## In4Ga4P3As5 (Pm), Bi on the As site (site 3 of 5), substitution level 1/10
r²SCAN+SOC results
energy of substitution: 1.37 eV

## B11 TiAg (P4/nmm), Cd substituting for Ag, 1 in 16
LDA results
remark: doubtful: it includes the strain energy of another functional's geometry
energy of substitution: -0.10 eV

## rubidium hexafluororuthenate(V), thin film exposing the (11-20) face, thickness ≈ 8 Å, Cl substituted for the outermost F
HSE06 results
E_vac − E_CBM: 6.11 eV

## Zn2STe (I-42d)
GGA-PBEsol results
E_f: -0.57 eV atom⁻¹

## TiCoSi (P21/m)
HSE06 results
calculated Eg: 0.00 eV

## SrV3O8(1 1 0) surface (C2/m), thickness t = 14.0 Å
HISS results
E_vac − E_CBM: 3.90 eV

## Pt3GeBi5, thin film exposing the (10-10) face, ca. 11 Å thick, in the ordered crystal's own setting, outermost Bi sites occupied by As
TASK results
work function φ: 4.67 eV

## L12 Fe3Ga, Hg on the Ga site, substitution level 1/8
MACE-MPA-0 (machine-learned potential) results
energy of substitution: 2.00 eV

## MgSc2Pd3 (P-3m1)
r²SCAN results
average volume per atom: 17.3 Å³/atom

## TaNiGe(0 1 0) surface (Pnma), thickness t = 7.5 Å
SG4 results
work function φ: 4.56 eV

## V3P (I-4), (110) surface, 13.1 Å film
optB88-vdW results
D(E) averaged from about 0.2 eV below to about 0.2 eV above EF: 0.966 states/eV per atom

## Zr3ZnN (Cmcm), (110) surface, 9.5 Å film
r²SCAN+rVV10 results
E_surf: 2.36 J m⁻²

## La3Pt3Ge (P-1)
r²SCAN results
E_f: -1.16 eV atom⁻¹

## Mg4Y3Cu2, thin film exposing the (001) face, ca. 8 Å thick, in the ordered crystal's own setting, outermost Y sites occupied by La
BEEF-vdW results
remark: doubtful
D(E) averaged from about 0.2 eV below to about 0.2 eV above EF: 0.776 states/eV per atom

## Ti2Ni2Cu2InAl (P-4m2)
r²SCAN results
D(E) averaged from about 0.4 eV below to about 0.4 eV above EF: 0.489 states/eV per atom

## PbBiO2F(0 0 1) surface (P21/m), thickness t = 14.4 Å
r²SCAN+rVV10 results
E_surf: 0.60 J m⁻²